crystal, symmetry, theory, calculated VBM–CBM gap [eV]
Ag4Pd5, "I4/mmm, #139", HSE06, 0.0